DFT results

1. Cs2Pd2CoS4 (space group Fmmm): PBEsol maximum local spin moment 0.934 μ_B